Simulation summary

r2SCAN meta-GGA predicts that Rh5Sr6O15 [R32] has a bulk elastic modulus of 99 GPa.
r2SCAN meta-GGA gives Cs3NaAu3 [C2/m] a bulk elastic modulus of 14 GPa.
r2SCAN+rVV10 gives ErTl2Cl5 [Pnma] a bulk elastic modulus of 28 GPa.
r2SCAN+rVV10 gives Be4CdTe5 [I-4m2] a bulk elastic modulus of 57 GPa.